1. SrTaNO₂ in Pmc2₁: MACE-MPA-0 (machine-learned potential) heat of formation -2.53 eV/atom
2. sodium tantalum niobium oxide (Na₂TaNbO₆) in P4/mmm: revPBE heat of formation -2.49 eV/atom
3. Cd₂PCl in R3m: r²SCAN+D4 heat of formation -0.50 eV/atom
4. GaAlAs2 in Pmn21: DFT-LDA (remark: doubtful: it includes the strain energy of another functional's geometry) heat of formation -0.39 eV/atom
5. scheelite-type AgReO₄: SevenNet-0+D3(BJ) (machine-learned potential) heat of formation -1.29 eV/atom [experiment: formation enthalpy = -176 kcal/mol, or -1.27 eV/atom (298 K)]
6. tantalum tungsten sulfide (TaWS₄) in Pmma: optB88-vdW (remark: doubtful: it includes the strain energy of another functional's geometry) heat of formation -1.16 eV/atom
7. Ru₂CoPt₄Ge₂Si₂ in P3m1: GGA-PBEsol heat of formation -0.26 eV/atom
8. Ga₃PAsSb in P3m1: WC (remark: doubtful: it includes the strain energy of another functional's geometry) heat of formation -0.22 eV/atom
9. Sn₃S₅Se in R3: PBE+D3(BJ) heat of formation -0.50 eV/atom
10. Pd-Au-Ag compound Pd₂Au₃Ag in C2/m: SevenNet-0 (machine-learned potential) heat of formation -0.07 eV/atom
11. manganese platinum antimonide (MnPtSb) in P4₂/mmc: r²SCAN+rVV10 (remark: doubtful: it includes the strain energy of another functional's geometry) heat of formation -0.44 eV/atom
12. InSb₃Se₄S₂, nanosheet: GGA-PBE (remark: doubtful: it includes the strain energy of another functional's geometry) heat of formation -0.32 eV/atom